## BiPbPd<sub>2</sub>Rb (space group Cmcm), NM calculation
r2SCAN meta-GGA results
density: 8.32 g/cm³
cohesive energy: 3.12 eV/atom
states at Fermi level: 0.438 per eV per atom

## MgAg2Zn (space group Fm-3m)
r2SCAN meta-GGA results
density: 7.66 g/cm³
energy above competing phases: 4 meV/atom
cohesive energy: 2.36 eV/atom
states at Fermi level: 0.25 per eV per atom

## MgNa<sub>2</sub>Ni<sub>3</sub>O<sub>8</sub> (space group R-3m)
r2SCAN+U results
density: 4.05 g/cm³
energy above competing phases: 24 meV/atom

## YRhSi (space group Pnma)
r2SCAN meta-GGA results
density: 6.77 g/cm³
energy above competing phases: -8 meV/atom
cohesive energy: 5.85 eV/atom
states at Fermi level: 0.42 per eV per atom